DFT results

NiAs-type manganese selenide (P63/mmc, #194), -1% isotropic strain within the (0001) plane | PET-OMat-S (machine-learned potential) | energy relative to the unstrained cell: 0.957 meV/atom | mean in-plane stress, positive in tension: -0.763 GPa
hexagonal NbMo2TaS8 (P-6m2, #187) | rVV10 (remark: doubtful) | density of states within about 0.4 eV of the Fermi level: 0.347 states/eV per atom
rhombohedral Ta6NbC7 (R-3m, #166), at 9 GPa | LAK | density of states within about 0.4 eV of the Fermi level: 0.294 states/eV per atom
rhombohedral Ta4C3 (R3m, #160) | r²SCAN | density of states within about 0.2 eV of the Fermi level: 0.203 states/eV per atom
tetragonal ordered Hf0.2Ti0.8N (I4/m, #87), +3% uniaxial strain parallel to [001] | MACE-MPA-0 (machine-learned potential) | energy relative to the unstrained cell: 12.03 meV/atom | uniaxial stress, positive in tension: 11.99 GPa
tetragonal HfTiSi2O8 (I-4m2, #119), +2.4% isotropic strain within the (001) plane | GGA-PBEsol | hole mass (harmonic mean over directions): 2.133 m_e
RbNaO (P4/nmm) | GGA-PBEsol | volume: 22.4 Å³ per atom
GeSSe, atomically thin sheet | optB88-vdW (remark: doubtful) | ionization potential: 6.06 eV